Calculated properties

formula  space group  case  functional  remark  result
FeCoNi  Imm2  -  DFT (PBEsol)  -  lattice parameter along the a axis 2.443 Å; unit-cell edge length b 3.519 Å; cell parameter along the c axis 7.457 Å
AuAl  P63/mcm  (0001) surface, 9.5 Å film  DFT (LDA)  -  density of electronic states g(E) within roughly 0.2 eV on either side of the Fermi level 0.298 states/eV per atom
Ga2Te5  C2/m  -  rVV10  -  K0 23 GPa
BaTaRuAs2  I-4m2  arsenic-site antimony (SbAs), 1 of 10 replaced  DFT (r2SCAN)  -  density of electronic states g(E) within roughly 0.4 eV on either side of the Fermi level 0.488 states/eV per atom
Y6Cu6InGe2  C2/m  -  DFT (r2SCAN)  -  V/N 20.2 Å^3/atom
2H-WTe2  -  tungsten-site selenium (SeW), 5.56% Se substitution  DFT (r2SCAN)  -  calculated occupied-unoccupied gap 0.000 eV
Mg3BN3  P4/mmm  magnesium-site rhenium (ReMg) (4-fold site), 1 of 24 replaced  DFT (LDA)  doubtful: the moment doesn't fit the electron count, so bands are partly filled on this k-mesh  cell spin magnetic moment 1.222 Bohr magnetons; highest spin magnetic moment among all atomic sites 0.800 Bohr magnetons
In3NAsSb  Cm  (010) face, 8.2 Å thin film  DFT (r2SCAN)  -  mean distance to the closest neighbouring atom 2.327 Å; z_max − z_min of the slab's atomic positions 7.392 Å; shortest interatomic distance 2.074 Å
GdB2  -  thin (11-20)-oriented layer, thickness ≈ 8 Å, Sc substituted for the outermost Gd  HISS  -  net magnetization 1.44 μB per atom
MnAuGa2  Pmma  -  DFT (r2SCAN)  -  net magnetization 0.74 μB per atom
Sn2Si5C4Ge3  P1  neutral silicon vacancy defect (VSi) (site 2 of 5), relative to the pure elements, supercell of 28 atoms  DFT (LDA)  doubtful: it includes the strain energy of another functional's geometry  defect formation enthalpy ΔHf 0.46 eV
beta-MoGe2  I4/mmm  Mn substituting for Mo, 1 in 9  DFT (PBEsol)  -  density of electronic states g(E) within roughly 0.4 eV on either side of the Fermi level 0.295 states/eV per atom; spin polarisation of the electronic states near the Fermi level 4.21 %; cell spin magnetic moment 0.245 Bohr magnetons; highest spin magnetic moment among all atomic sites 0.321 Bohr magnetons
SnSb11  P3m1  -  MS-PBEl  -  density of electronic states g(E) within roughly 0.4 eV on either side of the Fermi level 0.270 states/eV per atom
FePd5  -  thin (010)-oriented layer, thickness ≈ 11 Å, Cu substituted for the outermost Pd  DFT (PBEsol)  -  vacuum work function 4.38 eV
CaSnF6  Fm-3m  tin-site indium (InSn), 1 of 4 replaced  vdW-DF  -  cell spin magnetic moment 1 Bohr magnetons; highest spin magnetic moment among all atomic sites 0.134 Bohr magnetons
LaZn3Al  I4mm  (100) face, 8.6 Å thin film  vdW-DF-cx  -  density of electronic states g(E) within roughly 0.2 eV on either side of the Fermi level 0.572 states/eV per atom